First-principles data

Crystal & Space group & Theory & Atomic volume [Å³/atom] \\
\hline
TiMo(PO4)3 & R-3, no. 148 & r2SCAN & 13.6 \\
HfW7 & P4/mmm, no. 123 & r2SCAN & 16.4 \\